Compound & Symmetry & System & Theory & Remark & Result \\
\hline
4H-SiC & P63mc & Be on Si's site next to Cl on C's site, 4H polytype, charge 0, spin 1/2, on the hexagonal site of C and the quasi-cubic site of Si, about C1 symmetry, nucleus: C with 4 Si at 1.86 to 1.90 Å, 4.38 Å from the atom with the most spin & HSE06 & - & isotropic ¹³C hyperfine coupling a 26.9 MHz; axial ¹³C hyperfine coupling b (A∥ = a + 2b) 0.99 MHz; net spin on the atom (in its Voronoi cell) 0.013 electrons; net s spin on the atom (in its PAW sphere) 0.004 electrons; net p spin on the atom (in its PAW sphere) 0.005 electrons \\
cubic C & Fd3̄m & magnesium at a substitutional site next to tin at a substitutional site (Mg_C–Sn_C), charge +2, spin 1, about C3v symmetry, nucleus: C with 3 C at 1.50 to 1.51 Å and 1 Sn at 2.01 Å, with the most spin, mean of 3 alike & r2SCAN on HSE06 geometries & probably depends on the cell's size; in a test radical the isotropic part was over 25% off the all-electron value & isotropic ¹³C hyperfine coupling a 21.4 MHz; axial ¹³C hyperfine coupling b (A∥ = a + 2b) 12.3 MHz \\